Computed values

crystal; symmetry; functional; predicted Ce³⁺ 5d level position below the host CBM [eV]
BaLaGa₃O₇; Cmm2, No. 35; r2SCAN+U, at the ground state's structure; -0.45
Gd3Sc5O12; Ia-3d; PBEsol, at the ground state's structure; 0.30